HfSe4Ta (space group C2/m, #12) (biaxial ε∥ = -1%, (001) plane) was studied in PBE+D3(BJ), where its distance from Hf to its farthest first-shell neighbor equals 2.653 angstrom and its εzz (z normal to the (001) plane) equals 0.623 %.